r2SCAN run on Mg6Pt5Cu (space group P2/m) finished: states at the Fermi level per eV per atom of its element (Pt 5d) = 0.12, states at the Fermi level per eV per atom of its element (Cu 3d) = 0.068
r2SCAN run on HfPd2Ga2 (space group Pmmn) finished: nearest neighbours (Pd–Ga) = 2.52 Å, nearest neighbours (Hf–Pd) = 2.90 Å
r2SCAN run on Ba2CoIrGa6 (space group R-3m) finished: field gradient Vzz (Ba) = -5.15 ×10²¹ V/m², field gradient's asymmetry (Ba) = 0.00, quadrupole coupling size (Ba) = 29.4 MHz, highest NQR line (Ba) = 14.7 MHz, field gradient Vzz (Co) = 0.88 ×10²¹ V/m², field gradient's asymmetry (Co) = 0.00
r2SCAN+rVV10 run on Rb2SrBr4 (space group Pbam) finished: quadrupole coupling size (Sr) = 27.1 MHz, highest NQR line (Sr) = 4.22 MHz